At the PBEsol level, ZnMgO₂ (P3m1) (+3% uniaxial deformation along [0001]) shows a lowest zone-center optical phonon frequency (negative if imaginary) of 126.8 cm-1 and a mean electronic dielectric constant ε_∞ of 3.817.